{"compound": "BiCu4O4", "space_group": "P1", "method": "r2SCAN+rVV10", "cell volume per atom [A^3/atom]": 13}